DFT results

[r2SCAN+U] Br6MnTc (space group P312): site magnetic moment (max.) = 4.52 Bohr magnetons, saturation magnetisation μ_0M_s = 0.00 T, energy gain of the FM state over the most stable alternative spin configuration = -14 meV per magnetic atom
[PBE] Bi2Br3F3 (space group P2_1), nonmagnetic calculation: mass density = 5.36 g/cm3, cohesive energy per atom = 3.11 eV per atom